## non-crystalline InGaZnO4, O atom (neighbours In at 2.11 Å (which has 5 O), In at 2.12 Å (5 O), In at 2.13 Å (5 O); 2.81 Å from the defect) at an O vacancy (charge 0; the missing O was bonded to 1 In, 1 Ga and 1 Zn; nearest metals Ga at 1.7 Å, Zn at 1.8 Å, In at 2.4 Å, Zn at 3.2 Å and In at 3.4 Å), 1 eV broadening applied, energy calibrant: measured ZnO peak
LAK with a full core hole on r²SCAN geometries results
remark: not checked against measurements; a learned potential made the glass
O K-edge absorption cross section at the 1st of 3 peaks: 1.30 Mb
absolute height of the 2nd of 3 peaks in the oxygen K-edge absorption spectrum: 0.51 Mb
σ_peak (O K-edge XAS, peak 3 of 3): 0.49 Mb